DFT results

compound, space group, system, theory, result, experiment
Fe3Pd2, I4/mmm, -, PBEsol, density 9.817 g/cm³; average nearest-neighbor distance 2.608 Å; unit-cell edge length a 2.634 Å; lattice parameter c 18.55 Å; average of the 14 shortest interatomic distances from the Pd site 2.789 Å, -
Mg4SnSiO8, P3m1, -, PBEsol, density 3.912 g/cm³; average nearest-neighbor distance 1.863 Å; unit-cell edge length a 6.024 Å; lattice parameter c 5.025 Å; average of the 4 shortest interatomic distances from the Sn site 1.960 Å, -
W2Se3S, Pm, -, r²SCAN+D3(BJ), density 8.829 g/cm³; average nearest-neighbor distance 2.468 Å, -
IrPdGe, P63/mmc, -, PBEsol, density 14.34 g/cm³; average nearest-neighbor distance 2.553 Å; unit-cell edge length a 4.230 Å; lattice parameter c 5.549 Å; average of the 3 shortest interatomic distances from the Pd site 2.442 Å, -
In5B3N8, Cmm2, -, PBEsol, density 6.661 g/cm³; average nearest-neighbor distance 1.851 Å; unit-cell edge length a 6.187 Å; cell parameter along the b axis 6.279 Å; lattice parameter c 9.223 Å; average of the 4 shortest interatomic distances from the B site 1.703 Å, -
GaSbSe2Te, R3m, -, PBE+D3(BJ), density 6.243 g/cm³; average nearest-neighbor distance 2.736 Å; unit-cell edge length a 3.972 Å; lattice parameter c 27.87 Å; average of the 6 shortest interatomic distances from the Ga site 2.768 Å, -
wurtzite zinc telluride, -, -, PBEsol, density 5.725 g/cm³; average nearest-neighbor distance 2.628 Å; unit-cell edge length a 4.282 Å; lattice parameter c 7.049 Å; average of the 4 shortest interatomic distances from the Te site 2.629 Å, "a = 4.31, c = 7.09 Å (wurtzite, 298 K); ZnTe (cubic, F-43m): density 5.636 g/cm³ (single crystal, 298 K)"
PbSi2CGe2, Imm2, -, r²SCAN, density 5.861 g/cm³; average nearest-neighbor distance 2.131 Å; unit-cell edge length a 3.867 Å; cell parameter along the b axis 11.33 Å; lattice parameter c 5.441 Å; average of the 2 shortest interatomic distances from the Pb site 2.387 Å, -
CrReS4, P2/m, -, PBEsol, density 6.950 g/cm³; average nearest-neighbor distance 2.261 Å; unit-cell edge length a 4.961 Å; cell parameter along the b axis 3.088 Å; lattice parameter c 5.716 Å; conventional unit-cell parameter β 90.19 °, -
YGe2SbTe5, P3m1, P3m1 order with 10% unlike pairs, rVV10, density 5.717 g/cm³; average nearest-neighbor distance 2.982 Å; unit-cell edge length a 4.332 Å; lattice parameter c 35.53 Å, -
VW2MoS8, P-6m2, -, PBE+D3(BJ), density 6.228 g/cm³; average nearest-neighbor distance 2.388 Å; unit-cell edge length a 3.149 Å; lattice parameter c 23.94 Å; average of the 6 shortest interatomic distances from the V site 2.344 Å, -
cobalt metal (Co), Fm-3m, -, PBE, density 8.974 g/cm³; average nearest-neighbor distance 2.489 Å; unit-cell edge length a 3.520 Å; average of the 12 shortest interatomic distances from the Co site 2.489 Å, "density 8.8 g/cm³ (fcc, 298 K), a = 3.55 Å (β, fcc)"
K2Bi4S7, C2/c, -, r²SCAN, density 4.961 g/cm³; average nearest-neighbor distance 2.654 Å; unit-cell edge length a 10.75 Å; cell parameter along the b axis 7.907 Å; lattice parameter c 17.98 Å; conventional unit-cell parameter β 94.40 °, -
molybdenum (Mo), I4/mmm, -, PBE, density 9.882 g/cm³; average nearest-neighbor distance 2.637 Å; unit-cell edge length a 2.637 Å; lattice parameter c 4.637 Å; average of the 12 shortest interatomic distances from the Mo site 2.863 Å, Mo (Im-3m): density 10.3 g/cm³ (drawn)
tungsten trisulphide (WS3), Pm-3m, -, PBE+D3(BJ), density 4.626 g/cm³; average nearest-neighbor distance 2.325 Å; unit-cell edge length a 4.649 Å; smallest separation between any tungsten atom and another atom 2.325 Å, -
Ni4In3Si3, Pm, -, PBEsol, density 7.400 g/cm³; average nearest-neighbor distance 2.408 Å; unit-cell edge length a 5.416 Å; cell parameter along the b axis 3.976 Å; lattice parameter c 6.913 Å; conventional unit-cell parameter β 90.19 °, -